Computed values

* ordered LaLuTeSe0.5S0.5 (No. 10): PET-OMAD-S (machine-learned potential) volume per atom 26.7 Å³ per atom